| Crystal | Space group | Functional | Result |
|---|---|---|---|
| EuAmO4 | R-3m | r²SCAN | on-site magnetic moment m_Eu 5.98 μ_B; on-site magnetic moment m_Am 4.22 μ_B |
| CsTcH2F8 | P-1 | r²SCAN | on-site magnetic moment m_Tc 1.08 μ_B |
| Tl2AgSn3S8 | R3m | r2SCAN+rVV10 | on-site magnetic moment m_Ag 0.24 μ_B |
| Hf2CoIr | P4/mmm | r²SCAN | on-site magnetic moment m_Ir 0.17 μ_B |